Calculated properties

* orthorhombic Sn2Rh3CoSc2 (space group Fmmm): MACE-MPA-0 (machine-learned potential) heat of formation -0.70 eV/atom
* monoclinic WO3 (space group P21/c): vdW-DF-cx (remark: doubtful: it includes the strain energy of another functional's geometry) heat of formation -2.28 eV/atom; vs measured: formation enthalpy -201.45 kcal/mol, or -2.1839 eV/atom (298 K, yellow form)